Computed values

DD-RSH-CAM gives the P_Be defect in wurtzite beryllium monoxide [P63mc] a distance from the P atom to its nearest neighbour, Be (charge -5) of 2.09 Å and a displacement of the P atom from the lattice site (charge -5) of 0.45 Å.
r²SCAN+rVV10 gives the band of the W-F stretch of F bonded to W (mixed with the bend of OH bonded to two Zn; the lower in wavenumber of 2 such; one mode per cell) at the reacting site before the step O-H* + O-WF5* → (O)2WF4* + HF (earlier: WF6 binds at O-H and loses F as HF) on a-InGaZnO4 with 6.9 surface OH sites per nm² (cell area 1.2 nm²) (remark: such values missed their lab check in r2SCAN+rVV10; one small patch, and a learned potential made the glass) a harmonic wavenumber of 609 cm-1.
r²SCAN on r²SCAN+rVV10 geometries gives a C atom (in C4H11NSi; bonded to 3 H and C) of reacted SiH3(NEt2) (split into C4H11NSi (on Mo) and 2 × H (on Mo)) on bare Mo(110) (coverage 0.89 per nm²) (remark: other products may be lower) a Bader charge of C (ground state) of 0.00 e.
r²SCAN on r²SCAN+rVV10 geometries predicts that a C atom (bonded to 2 O and C, and to O of the surface) of intact adsorbed acetic acid on hydroxylated (1-102) surface of α-Al2O3 with OH coverages of 4.1 nm⁻² (terminal) and 4.1 nm⁻² (bridging) (surface coverage 0.82 nm⁻²) (remark: a bond of the surface opens) has a Bader charge of C (ground state) of 1.61 e, a Bader charge of C (with the core hole, counting its charge) of 0.47 e and an adsorbate's gain of Bader electrons with the core hole (which overstates the charge transfer) of 0.66.
ωB97M-V/SMD//B3LYP-D4 with no outer waters gives the aqueous equilibrium [TaO(OH)4(H2O)]⁻ + C3H6O3 ⇌ [Ta(C3H4O3)(OH)4]⁻ + 2 H2O (ligand, in any protonation state: L-lactate) (remark: not checked against measurements, and ωB97M-V/SMD's mean absolute error on binding constants is 9.3 log units) a log10 of the equilibrium constant at 25 °C of 12.1 and a standard Gibbs energy of reaction at 25 °C of -68.8 kJ/mol.
r²SCAN on r²SCAN+rVV10 geometries gives the adsorbed product of the step NMe2* → MeN=CH2* + H* (earlier: NMe2 is adsorbed alone) on clean Cu(111) surface (surface coverage 1.14 nm⁻²) (remark: the product may have lower forms) a work function with the adsorbate of 3.59 eV.
r²SCAN on HSE06 geometries gives the (Sc_Zr–H_i) defect complex in monoclinic zirconium(IV) oxide (charge +1, spin 1/2, about C1 symmetry, nucleus: O with 3 Zr at 2.06 to 2.15 Å, 2.74 Å from the atom with the most spin) (remark: a lower, rearranged state exists; in a test radical the isotropic part was over 25% off the all-electron value) an isotropic ¹⁷O hyperfine coupling a of -8.68 MHz and an axial ¹⁷O hyperfine coupling b (A∥ = a + 2b) of -9.75 MHz.
DFT-r2SCAN predicts that diffusion of the pair of substitutional As and a vacancy on Si sites along the (112)[1-10] symmetric tilt grain boundary in C11b WSi2 (remark: not checked against measurements) has a segregation energy from the same defect in bulk WSi2 (negative if bound) of -1.83 eV.
r²SCAN+rVV10 predicts that the etch step (*C)3Si• + HF(g) → (*C)3SiF + H(g) (the dangling bond taking F from HF) on hydrogen-terminated 4H-SiC(0001) with one Si-H bond per top-layer Si atom (0.98 nm² surface cell) (remark: not checked against measurements; includes a rearrangement after desorption; on the hexagonally stacked one of this polytype's two terraces) has a desorption energy of the gaseous product of -0.11 eV.
CCSD(T)//ωB97X-D3(BJ) gives gaseous CuClBr (name: bromochlorocopper) an adiabatic electron affinity of 4.39 eV.
optB88-vdW//rev-vdW-DF2 predicts that SiBrCl2* dissociation into SiBrCl* + Cl* on ScSi(010) (Sc/Si termination, c < a < b setting) (remark: the same calculation in rev-vdW-DF2 missed its lab check; the barrier may be too low, as DFT didn't follow the whole path) has an activation barrier from the adsorbed reactant of 0.07 eV.
transition-state theory on r²SCAN+rVV10 predicts that the reaction W-O + HBr → W-Br + H-O of one molecule with one W-O bond in glassy WO3 (at one 1.7 Å bond picked for a low transition state, with the attacked W bonded to 5 O, and the leaving O to 1 W) (remark: not checked against measurements; a learned potential made the glass; its cells are open ones, with large voids; may be several orders of magnitude too high; the search is unsure in glasses with a metal; rough, as the saddle's unstable mode wasn't resolved; the attacked bond doesn't fully break; no tunnelling or back reaction) has a log10 of the rate constant in s⁻¹ (once the molecule is beside the bond, 25 °C) of 8.5 and a log10 of the rate per bond in s⁻¹ (in equilibrium with the gas at 1 bar, 25 °C) of 8.2.
ωB97M-V//r²SCAN+rVV10 gives the ligand transfer F* + Al(C2H5)3 → C2H5* + AlF(C2H5)2, which hands C2H5 to a top Si atom (originally bonded to 3 O and 1 F) on amorphous-phase SiO2, θ(F) = 4.1 nm⁻² (1.45 nm² surface cell) (remark: r2SCAN+rVV10 missed its lab check on barriers; a higher saddle may lie on the way; one patch of a glass that a learned potential made; the surface is metastable, as it has a lower form) an activation barrier (from the adsorbed state) of 0.95 eV, a transition-state energy (relative to the separated reactants) of 0.18 eV and a reverse barrier (from the adsorbed products) of 1.42 eV.
PBEsol ΔSCF on r²SCAN+rVV10 geometries predicts that a surface Hf atom (bonded to 5 O, and to F of the adsorbate; 0.9 Å below the adsorbate-free surface's top heavy atom) beside intact adsorbed WF6 on clean m-HfO2(001) (surface coverage 0.95 nm⁻²) (remark: its lab check passed, but had no case like this; the surface is metastable, as it has a lower form; at best metastable, as a reacted form is lower; a bond of the surface opens; less sure for a transition metal in a compound) has a core-level Hf 4f7/2 binding-energy shift (relative to the substrate's own line) of 0.14 eV.
r²SCAN+rVV10 predicts that a superlattice of alternating (100) layers of anatase TiO2 and SnO2 (2 and 2 cation planes in turn, stress-free, space group Pmna, the ideal anatase cell's axes) (remark: not checked against measurements) has a lattice constant a of 3.850 Å, a lattice constant b of 3.915 Å, a lattice constant c of 9.933 Å and a volume per formula unit of 37.42 Å³.
r²SCAN+rVV10 gives Y/Mo co-doped tetragonal Hf0.5Zr0.5O2 (P42/nmc) with 12.5% Y and 6.25% Mo on the cation sites (zero pressure, one Hf13Zr13Y4Mo2O64 SQS) (remark: not checked against measurements; the tetragonal cell is distorted, and is tetragonal only on average) a Hill bulk modulus of 194 GPa and a Hill shear modulus of 63 GPa.